{"compound": "RbNaSe (100) surface", "space_group": "P4/nmm", "system": "4.8 Å slab", "method": "PBEsol", "ionization energy [eV]": 2.7}